[r2SCAN meta-GGA] ordered LiIn₀.₅Al₀.₅S₂ [I4̄]: atomic volume = 21 A^3/atom
[r2SCAN meta-GGA] La₂Ru₂Zn [Immm]: density of states N(E) averaged over approximately EF ± 0.2 eV = 0.556 states/eV per atom, unscreened plasma energy averaged over polarisation directions = 3.460 eV, ⟨ρλ⟩ (orientational average) = 19.79 10⁻¹⁶ Ω m²
[DFT (PBEsol)] ZnSc₃Ru₂ [P4/mmm]: lowest q = 0 optical phonon frequency ν_opt (minus sign if imaginary) = 93.65 cm^-1, phonon contribution to the basal-plane electrical resistivity at 300 K = 11.37 μΩ-cm, c-axis electron-phonon resistivity at 300 K = 12.85 μΩ-cm, electron-phonon coupling constant λ = 0.357, electron mean free path λ (300 K) = 8.983 nm
[r2SCAN+rVV10] Ti₃Ge [Cmcm]: atomic volume = 16 A^3/atom
[PET-OMAD-S (machine-learned potential)] K2MgTiTe4 [I-42m]: B0 = 20 GPa
[DFT (PBEsol)] GaAl₂As₂Bi [I4̄m2] (remark: doubtful: the gap is so narrow that the bands may be inverted): conduction-band effective mass = 0.02 m_0
[HSE06 hybrid DFT] LaPtNiGa [R3m]: density of states N(E) averaged over approximately EF ± 0.2 eV = 0.486 states/eV per atom, average electron speed at the Fermi level = 5.539 10⁵ m/s
[HSE06 hybrid DFT] cadmium(II) telluride, +2% (110) biaxial strain, out-of-plane dimension fixed: calculated E_gap = 1.3 eV; vs experiment: unstrained CdTe (zinc blende, F-43m): band gap = 1.5 eV